At the r²SCAN+SOC level, a neutral Ru vacancy in Ta2NbRu (Fm-3m) (32-atom cell) shows a density of electronic states g(E) within roughly 0.4 eV on either side of the Fermi level of 0.770 states/eV per atom.
According to DD-RSH-CAM, a neutral Se-on-S antisite in Li4SSe (P4/mmm) (48-atom cell) has a calculated largest spacing between adjacent energy levels near the Fermi level of 4.644 eV and a calculated occupied-unoccupied gap of 4.644 eV.
According to HISS, a neutral Ta-site vacancy (v_Ta) (site 1 of 2) in HfTa2VC3 (#160) (28-atom cell) has a density of electronic states g(E) within roughly 0.4 eV on either side of the Fermi level of 0.264 states/eV per atom.
At the DFT (PBEsol) level, Cs3ClBr2 (#164) shows a calculated largest spacing between adjacent energy levels near the Fermi level of 4.441 eV and a calculated occupied-unoccupied gap of 4.441 eV.